According to r2SCAN meta-GGA, ZrTiPt (space group Imma, orthorhombic) has a nearest neighbours (Ti–Pt) of 2.65 Å and a nearest neighbours (Zr–Ti) of 3.08 Å.

According to r2SCAN meta-GGA, Cu2Cd3P10 (space group R3m, rhombohedral) has a nearest neighbours (P–P) of 2.19 Å, a nearest neighbours (Cu–P) of 2.30 Å and a nearest neighbours (Cd–P) of 2.56 Å.